Computed values

bare W(110), reaction CH3O3S* + H2 → MeSO3H + H* at a full inhibitor layer of methanesulfonic acid (bound by MeSO3H → CH3SO3* + ½ H2; 6.1 per nm²), 1.48 nm² cell | RPBE//r2SCAN+rVV10 (remark: r2SCAN+rVV10 missed its lab check on layers' densities and losses) | reaction energy to the adsorbed products, relative to the separated reactants 0.49 eV | E(separated products) − E(separated reactants) -0.86 eV | desorption energy of the gaseous by-product -1.35 eV
CFBr₂⁻ + Cl dissociation channel of electron attachment to an isolated CFClBr₂ molecule | CCSD(T)//ωB97X-D3(BJ) (remark: not checked against measurements) | thermochemical threshold at 0 K 0.79 eV
a-In–Ga–Zn–O with cation ratio In:Ga:Zn = 2:3:1, Zn atom (neighbours O at 1.93, 1.95, 1.95 and 2.29 Å; H at 1.75 Å; nearest metal Ga at 2.88 Å; 1.75 Å from the defect) at interstitial H (charge 0; as H on metal; nearest metals Zn at 1.8 Å, Ga at 2.2 Å, In at 2.5 Å, Ga at 3.2 Å and Ga at 3.4 Å) | r2SCAN meta-GGA (remark: a learned potential made the glass; the structure isn't a minimum in HSE06; the isotropic part lacks core polarization; this form is never the stable one in HSE06) | ⁶⁷Zn Fermi contact coupling constant -35.9 MHz | principal value of A(⁶⁷Zn) with the smallest magnitude -23.3 MHz | zinc-67 principal hyperfine parameter A of intermediate magnitude -38.7 MHz | ⁶⁷Zn hyperfine coupling Azz (largest-magnitude principal value) -45.6 MHz
oxygen at the (10-13)[1-210] symmetric tilt grain boundary in hcp ruthenium, substituting for Ru 2.0 Å from the boundary plane, one solute atom per 0.67 nm² | r2SCAN meta-GGA (remark: this method missed its lab check) | segregation energy relative to an interstitial site in bulk Ru (negative = favorable segregation) -0.42 eV